DFT results

| Compound | Space group | Theory | Volume at 300 K with vibrations by r2SCAN [Å³ per atom] |
|---|---|---|---|
| Pd9MnLa2 | P4/mmm | r2SCAN, at 300 K with vibrations | 17.61 |